Computed values

crystal & symmetry & theory & result \\
\hline
Si2STe3 & Cm & GW (G0W0@r2SCAN) & theoretical E_gap 1.88 eV \\
cubic double perovskite strontium magnesium molybdate & - & DFT (PBEsol) & maximum zone-centre vibrational frequency of the computational cell 833.9 1/cm \\